DFT results

* Ta2TcB2 (P4/mbm): r²SCAN formation energy -0.80 eV per atom